DFT results

Task: estimate the DFT (r2SCAN) result for Bi3 Co1 Mn1 (Cmmm) (on the lattice of MnRhBi3).
Answer: net magnetization 0.94 Bohr magnetons per atom

Task: estimate the DFT (r2SCAN) result for ordered In0.6Al0.4P0.6Sb0.4 (Imm2).
Answer: crystallographic density Dx 4.534 g/cm³, avg. NN distance rNN 2.552 angstrom, lattice parameter a 4.243 angstrom, unit-cell parameter b 4.243 angstrom, length of lattice vector c 29.90 angstrom and ⟨d⟩ from the P site to its 4 NNs 2.529 angstrom